Computed values

Crystal & Symmetry & System & Method & Remark & E(ε) − E(0) [meV/atom] & Average in-plane normal stress (+ tensile, − compressive) [GPa] \\
\hline
GaB5N6 & P-62m, #189 & -0.8% biaxial strain parallel to (11-20) & SevenNet-0+D3(BJ) (machine-learned potential) & doubtful: it relaxed to a cell whose proportions differ from the given one's by over 8% & 1.056 & -2.075 \\